formula	case	method	remark	E<sub>a</sub> for permeation (highest transition state on the easiest route through the glass vs. the free gas) [eV]	activation energy for diffusion, from the most stable site to the top of the easiest path through the glass [eV]
organosilicate glass (SiCOH) with CH3/Si = 1 (Si<sub>22</sub>C<sub>22</sub>O<sub>33</sub>H<sub>66</sub> model)	one H2 molecule, at the bottleneck of one simulation cell, centered 1.32 Å from the nearest atom of the unperturbed glass, shortest guest–host contact H···H 2.02 Å	rev-vdW-DF2 on r²SCAN+rVV10 geometries	not checked against measurements; the glass is a bond-switching model	0.32	0.41